Computed values

## amorphous Ga-Zn-O with Ga:Zn = 5:1, Ga atom (bonded to 4 O; 3.90 Å from the defect) at an O vacancy holding one H (charge -1; as H on metal; the missing O was bonded to 3 Ga; nearest metals Ga at 1.8 Å, Ga at 1.8 Å, Ga at 2.5 Å, Ga at 3.4 Å and Ga at 3.7 Å)
LAK on r2SCAN geometries results
remark: such values missed their lab check; a learned potential made the glass; metals trap two of the electrons
quadrupole interaction constant C_Q of the ⁷¹Ga nucleus: 10.9 MHz

## amorphous In-Ga oxide (In:Ga = 1:5), Ga atom (bonded to 5 O at 1.90 to 2.00 Å), defect-free, quenched sample 5
r2SCAN meta-GGA results
remark: such values missed their lab check; a learned potential made the glass
quadrupole interaction constant C_Q of the ⁷¹Ga nucleus: -12.9 MHz
asymmetry parameter η of the electric field gradient tensor: 0.54

## amorphous In-Ga-Zn-O (In:Ga:Zn = 2:1:1), Ga atom (bonded to 4 O; 3.45 Å from the defect) at an O vacancy with one H 2.1 Å away (charge -1; as H on metal; the missing O was bonded to 2 In and 1 Ga; the metals nearest to the vacant site are Ga at 1.5 Å, In at 1.7 Å, In at 2.3 Å, Ga at 3.8 Å and In at 3.9 Å)
HSE06 on r2SCAN geometries results
remark: such values missed their lab check; a learned potential made the glass; metals trap two of the electrons, and in HSE06 such forms are almost never as stable as charge +1
quadrupole interaction constant C_Q of the ⁷¹Ga nucleus: 20.5 MHz

## amorphous In-Ga-Zn-O (In:Ga:Zn = 1:4:1), Ga atom (bonded to 5 O; 2.49 Å from the defect) at interstitial H (charge -1; as a hydroxyl; nearest metals Ga at 2.4 Å, Ga at 2.5 Å, Ga at 2.6 Å, Ga at 3.0 Å and In at 3.1 Å)
HSE06 on r2SCAN geometries results
remark: such values missed their lab check; a learned potential made the glass; metals trap two of the electrons, and in HSE06 such forms are almost never as stable as charge +1
quadrupole interaction constant C_Q of the ⁷¹Ga nucleus: 14.8 MHz

## amorphous In-Ga-Zn-O (In:Ga:Zn = 5:1:3), Ga atom (bonded to 5 O at 1.81 to 2.20 Å), defect-free, quenched sample 6
r2SCAN meta-GGA results
remark: such values missed their lab check; a learned potential made the glass; the sign means little, as η is near 1
quadrupole interaction constant C_Q of the ⁷¹Ga nucleus: -22.7 MHz
asymmetry parameter η of the electric field gradient tensor: 0.91

## amorphous-phase Ga2O3, Ga atom (bonded to 4 O at 1.84 to 1.87 Å), defect-free, quenched sample 7
HSE06 on r2SCAN geometries results
remark: such values missed their lab check; a learned potential made the glass
quadrupole interaction constant C_Q of the ⁷¹Ga nucleus: -11.4 MHz

## amorphous In-Ga-O with In:Ga = 1:2, Ga atom (bonded to 4 O; to 5 O without the defect; 2.29 Å from the defect) at an O vacancy (charge 0; the missing O was bonded to 1 In and 3 Ga; nearest metals Ga at 1.6 Å, Ga at 1.7 Å, Ga at 2.3 Å, In at 2.7 Å and Ga at 3.2 Å)
HSE06 on r2SCAN geometries results
remark: such values missed their lab check; a learned potential made the glass
quadrupole interaction constant C_Q of the ⁷¹Ga nucleus: 32.3 MHz

## amorphous In-Ga-Zn-O (In:Ga:Zn = 2:3:1), Ga atom (with a share of the trapped electrons; neighbours O at 1.87, 1.92 and 1.96 Å; nearest metal In at 3.07 Å; 1.59 Å from the defect) at an O vacancy (charge 0; the missing O was bonded to 2 In and 2 Ga; nearest metals Ga at 1.6 Å, In at 2.0 Å, In at 2.2 Å, Ga at 2.2 Å and Zn at 3.5 Å)
r2SCAN meta-GGA results
remark: such values missed their lab check; a learned potential made the glass
quadrupole interaction constant C_Q of the ⁷¹Ga nucleus: 7.6 MHz
asymmetry parameter η of the electric field gradient tensor: 0.66

## amorphous Ga-Zn-O with Ga:Zn = 2:1, Ga atom (neighbours O at 1.83, 1.85 and 1.95 Å; H at 1.52 Å; nearest metal Ga at 2.72 Å; 1.52 Å from the defect) at an O vacancy holding one H (charge -1; as H on metal; the missing O was bonded to 3 Ga; nearest metals Ga at 1.6 Å, Ga at 1.7 Å, Ga at 2.2 Å, Zn at 3.3 Å and Ga at 3.5 Å)
LAK on r2SCAN geometries results
remark: such values missed their lab check; a learned potential made the glass; metals trap two of the electrons
quadrupole interaction constant C_Q of the ⁷¹Ga nucleus: -34.1 MHz
asymmetry parameter η of the electric field gradient tensor: 0.81

## amorphous Ga-Zn-O with Ga:Zn = 1:1, Ga atom (bonded to 4 O at 1.84 to 1.89 Å), defect-free, quenched sample 3
HSE06 on r2SCAN geometries results
remark: such values missed their lab check; a learned potential made the glass
quadrupole interaction constant C_Q of the ⁷¹Ga nucleus: 11.1 MHz

## amorphous Ga-Zn-O with Ga:Zn = 1:2, Ga atom (bonded to 4 O; 3.48 Å from the defect) at interstitial H (charge +1; as a hydroxyl; nearest metals Ga at 2.5 Å, Zn at 2.6 Å, Zn at 2.7 Å, Ga at 2.8 Å and Zn at 3.0 Å)
HSE06 on r2SCAN geometries results
remark: such values missed their lab check; a learned potential made the glass; includes a lasting rearrangement of the glass
quadrupole interaction constant C_Q of the ⁷¹Ga nucleus: 12.7 MHz

## amorphous In-Ga-Zn oxide (In:Ga:Zn = 1:1:2), Ga atom (bonded to 4 O; 3.65 Å from the defect) at an O vacancy holding one H (charge -1; as H on metal; the missing O was bonded to 1 In, 1 Ga and 2 Zn; nearest metals In at 1.6 Å, Ga at 1.6 Å, Zn at 2.5 Å, Ga at 2.9 Å and Zn at 2.9 Å)
LAK on r2SCAN geometries results
remark: such values missed their lab check; a learned potential made the glass; metals trap two of the electrons, and in HSE06 such forms are almost never as stable as charge +1
quadrupole interaction constant C_Q of the ⁷¹Ga nucleus: -16.1 MHz